Computed values

Calculations on orthorhombic CuZr2O5 (P2_12_12_1) with DFT (r2SCAN) yield a heat of formation of -2.88 eV/atom.
With DFT (r2SCAN), we obtain for trigonal Zr9C (P-3m1) an average volume per atom of 21.9 Å^3/atom.
Calculations on tetragonal ZnMoO4 (I-4) with DFT (r2SCAN) yield a net spin moment of 0.00 μB per atom.
With r²SCAN+rVV10, we obtain for monoclinic PmP2O6Br (P2_1) (remark: 4f moments left out) a net spin moment of 0.00 μB per atom.
With DFT (r2SCAN), we obtain for orthorhombic Sr3SnO4 (Pbcm) a heat of formation of -2.57 eV/atom.
Calculations on Mg2NbN3 (Fddd) with DFT (r2SCAN) yield a net spin moment of 0.00 μB per atom.
Calculations on rhombohedral Ta2MnFe3 (R-3m) with DFT (r2SCAN) yield a largest atomic magnetic moment of 2.28 μB, a volume magnetization μ0M of 1.09 T, a magnitude of the spin polarization at the Fermi level of 15 % and a lowest energy among non-FM spin configurations, referenced to FM of 28 meV per magnetic atom.
Calculations on rhombohedral Mn2Rh2S5 (R3m) with r²SCAN+rVV10 (remark: the magnetic order is undecided) yield a largest atomic magnetic moment of 4.23 μB, a volume magnetization μ0M of 0.00 T, a magnitude of the spin polarization at the Fermi level of 15 % and a lowest energy among non-FM spin configurations, referenced to FM of -75 meV per magnetic atom.
With hybrid DFT (HSE06), we obtain for hexagonal VO (P6_3/mmc) a net spin moment of 1.00 μB per atom.
With DFT (r2SCAN), we obtain for hexagonal MnNi3 (P6_3/mmc) a net spin moment of 1.42 μB per atom. Measurements on MnNi3 (Pm-3m) find a saturation moment per atom of 1.015 μB (ordered, annealed 3 weeks at 470 C, extrapolated to infinite field and 0 K, specific magnetization).
With r²SCAN+U, we obtain for cubic KCo3Ru4O12 (Im-3) a ρ_calc of 6.49 g/cm3, an energy relative to competing phases of 29 meV atom⁻¹ and an electronic density of states at the Fermi level N(EF) of 0.25 per eV per atom.
With DFT (r2SCAN), we obtain for FeRh7Be4Al4 (P-43m) a calculated E_gap of 0.00 eV.